glassy Nb0.78Ta0.15Ti0.07O2.465 by r2SCAN meta-GGA (remark: a learned potential made the glass) -> ε(0) 23.2
glassy Al2O3-doped HfO2 (19 mol% Al2O3) by r2SCAN meta-GGA (remark: a learned potential made the glass) -> ε(0) 16.0
glassy Y2O3-Ta2O5 (29 mol% Ta2O5, balance Y2O3) by r²SCAN+rVV10 (remark: a learned potential made the glass) -> density 6.316 g/cm3, E 103 GPa, average cation coordination number 6.42, mean nearest-neighbour bond distance 2.223 Å, formation energy -3.62 eV per atom
glassy Ge30Se30Sn11Te29 by r²SCAN with HSE06's shift (remark: a learned potential made the glass; this method failed a lab check: Tauc gap, between like materials) -> calculated E_g (Tauc) 0.566 eV
glassy HfO2-SiO2-Nb2O5-ZrO2 (33.3 mol% SiO2, 20 mol% ZrO2 and 11.1 mol% Nb2O5, balance HfO2) by r²SCAN with HSE06's shift (remark: a learned potential made the glass) -> calculated E_g (Tauc) 4.56 eV, RI at 633 nm 1.951
glassy Si0.91Al0.09OxNy (N/(N+O) = 0.6) by r²SCAN with HSE06's shift (remark: a learned potential made the glass) -> calculated E_g (Tauc) 5.08 eV, RI at 633 nm 1.851
amorphous Hf52La48 oxide by r2SCAN meta-GGA (remark: a learned potential made the glass) -> ε(0) 21.3
glassy Si0.67B0.33OxNy (N/(N+O) = 0.33) by r²SCAN+rVV10 (remark: a learned potential made the glass) -> density 2.324 g/cm3, E 94.5 GPa, average cation coordination number 3.64, mean nearest-neighbour bond distance 1.599 Å, formation energy -2.12 eV per atom
glassy SnO2-In2O3-WO3 (22.2 mol% WO3 and 11.1 mol% In2O3, balance SnO2) by r2SCAN meta-GGA (remark: a learned potential made the glass) -> ε(0) 15.0
glassy HfO2-BaO (37 mol% BaO, balance HfO2) by r²SCAN with HSE06's shift (remark: a learned potential made the glass) -> calculated E_g (Tauc) 5.31 eV, RI at 633 nm 1.961
glassy B2O3-SiO2-P2O5 (37.6 mol% B2O3 and 4.3 mol% P2O5, balance SiO2) by r²SCAN with HSE06's shift (remark: a learned potential made the glass) -> calculated E_g (Tauc) 8.23 eV, RI at 633 nm 1.468
glassy Ta2O5-HfO2-Nb2O5-MgO (40 mol% HfO2, 11.9 mol% MgO and 7.4 mol% Nb2O5, balance Ta2O5) by r²SCAN+rVV10 (remark: a learned potential made the glass) -> density 7.572 g/cm3, E 98.2 GPa, average cation coordination number 5.89, mean nearest-neighbour bond distance 2.017 Å, formation energy -3.18 eV per atom
glassy In2O3-Al2O3-GeO2 (27.6 mol% GeO2 and 20.7 mol% Al2O3, balance In2O3) by r²SCAN with HSE06's shift (remark: a learned potential made the glass) -> RI at 633 nm 1.954
amorphous La40Sr36Zr24 oxide by r2SCAN meta-GGA (remark: a learned potential made the glass) -> ε(0) 20.8
glassy As39Sb24Se37 by r²SCAN with HSE06's shift (remark: a learned potential made the glass; this method failed a lab check: Tauc gap, between like materials) -> calculated E_g (Tauc) 0.844 eV
glassy PbO-Ta2O5 (33.3 mol% Ta2O5, balance PbO) by r²SCAN with HSE06's shift (remark: a learned potential made the glass) -> calculated E_g (Tauc) 3.90 eV, RI at 633 nm 2.227
glassy Al2O3/Y2O3-doped SiO2 (13.6 mol% Al2O3 and 9.9 mol% Y2O3) by r2SCAN meta-GGA (remark: a learned potential made the glass) -> ε(0) 6.54
glassy Ta2O5-TiO2 (35.1 mol% Ta2O5, balance TiO2) by r²SCAN+rVV10 (remark: a learned potential made the glass) -> density 6.149 g/cm3, E 102 GPa, average cation coordination number 5.68, mean nearest-neighbour bond distance 1.945 Å, formation energy -3.13 eV per atom
glassy SiO2-Al2O3-Y2O3 (20.7 mol% Al2O3 and 17.2 mol% Y2O3, balance SiO2) by r2SCAN meta-GGA (remark: a learned potential made the glass) -> formation energy -3.192 eV per atom
glassy S41Se51Sn8 by r²SCAN with HSE06's shift (remark: a learned potential made the glass) -> RI at 1550 nm 2.450
glassy As21Ga19S60 by r²SCAN+rVV10 (remark: a learned potential made the glass) -> density 3.193 g/cm3, E 23.1 GPa, average number of nearest neighbors per atom 2.75, mean nearest-neighbour bond distance 2.287 Å, formation energy -0.337 eV per atom
glassy In2O3-ZnO-GeO2 (35.1 mol% ZnO and 12.2 mol% GeO2, balance In2O3) by r²SCAN with HSE06's shift (remark: a learned potential made the glass) -> RI at 633 nm 2.119
amorphous Sb24Ga12As11.5Se52.5 by a learned potential -> density 5.039 g/cm3, total atomic number density 34.62 atoms/nm³, average number of nearest neighbors per atom 2.867
glassy As21Ge21S9Se49 by r²SCAN+rVV10 (remark: a learned potential made the glass) -> density 4.165 g/cm3, E 18.6 GPa, average number of nearest neighbors per atom 2.63, mean nearest-neighbour bond distance 2.388 Å, formation energy -0.139 eV per atom
MgO-doped HfO₂ glass (24 mol% MgO) by r²SCAN+rVV10 (remark: a learned potential made the glass) -> density 8.373 g/cm3, E 142 GPa, average cation coordination number 6.00, mean nearest-neighbour bond distance 2.086 Å, formation energy -3.58 eV per atom
glassy Al0.77B0.23OxNy (N/(N+O) = 0.2) by r²SCAN with HSE06's shift (remark: a learned potential made the glass) -> calculated E_g (Tauc) 5.49 eV, RI at 633 nm 1.724
glassy SnO2-ZnO-WO3 (40 mol% ZnO and 15 mol% WO3, balance SnO2) by r²SCAN with HSE06's shift (remark: a learned potential made the glass) -> calculated E_g (Tauc) 3.09 eV, RI at 633 nm 2.054
glassy SiO2-La2O3-ZrO2 (26.3 mol% ZrO2 and 14.3 mol% La2O3, balance SiO2) by r2SCAN meta-GGA (remark: a learned potential made the glass) -> ε(0) 12.4
glassy As0.25S0.75 by r2SCAN meta-GGA (remark: a learned potential made the glass) -> ε(0) 6.38
glassy SiO2-CaO-BaO (24 mol% CaO and 19 mol% BaO, balance SiO2) by r2SCAN meta-GGA (remark: a learned potential made the glass) -> ε(0) 8.59
glassy Si0.44Y0.28Mg0.2Al0.08OxNy (N/(N+O) = 0.17) by a learned potential -> density 3.544 g/cm3, total atomic number density 78.67 atoms/nm³, average cation coordination number 4.922
amorphous As36Te40Se24 by r²SCAN with HSE06's shift (remark: a learned potential made the glass) -> RI at 1550 nm 3.800